C1 Hf1 N1 Nb1 (P3m1) by DFT-PBE => basal-plane ρλ 38.50 10⁻¹⁶ Ω m², product of resistivity and electron mean free path along the c direction 16.55 10⁻¹⁶ Ω m²
yttrium dicarbide (YC2) (I4/mmm) by DFT-PBE => basal-plane ρλ 5.970 10⁻¹⁶ Ω m², product of resistivity and electron mean free path along the c direction 37.47 10⁻¹⁶ Ω m²
Tl (P63/mmc), at 3 GPa by DFT (LDA) => basal-plane ρλ 12.08 10⁻¹⁶ Ω m², product of resistivity and electron mean free path along the c direction 8.275 10⁻¹⁶ Ω m²
body-centered tetragonal indium by WC => basal-plane ρλ 6.792 10⁻¹⁶ Ω m², product of resistivity and electron mean free path along the c direction 7.566 10⁻¹⁶ Ω m²
RuIr (P-6m2) by DFT-PBE => basal-plane ρλ 5.085 10⁻¹⁶ Ω m², product of resistivity and electron mean free path along the c direction 4.715 10⁻¹⁶ Ω m²
D022 NbPd3 (I4/mmm) by DFT-PBE => basal-plane ρλ 11.52 10⁻¹⁶ Ω m², product of resistivity and electron mean free path along the c direction 19.41 10⁻¹⁶ Ω m²
WMoC (R3m) by DFT-PBEsol => basal-plane ρλ 7.306 10⁻¹⁶ Ω m², product of resistivity and electron mean free path along the c direction 11.48 10⁻¹⁶ Ω m²
Ir2 Ni1 Ru1 (P3m1) by DFT-PBEsol => basal-plane ρλ 5.293 10⁻¹⁶ Ω m², product of resistivity and electron mean free path along the c direction 5.503 10⁻¹⁶ Ω m²